Calculated properties

Task: estimate the r2SCAN+SOC result for a neutral aluminum monovacancy in Mg₃ZnAl₃Ge₂ [P31m] (27-atom cell, from the pure elements) (remark: doubtful: it includes the strain energy of another functional's geometry).
Answer: defect formation energy 0.3 eV